Calculated properties

LDA gives KLiCdO$_2$ [C2/m, No. 12] (remark: doubtful: it includes the strain energy of another functional's geometry) a formation energy per atom of -1.59 eV atom⁻¹.
PBEsol predicts that InB3P4 [P-4m2] has a formation energy per atom of -0.13 eV atom⁻¹.
SevenNet-0+D3(BJ) (machine-learned potential) gives MgZrTiO$_5$ [Cmc2$_1$, No. 36] a formation energy per atom of -3.13 eV atom⁻¹.
LDA gives RhPtAl$_2$ [P4/mmm, No. 123] (remark: doubtful: it includes the strain energy of another functional's geometry) a formation energy per atom of -1.02 eV atom⁻¹.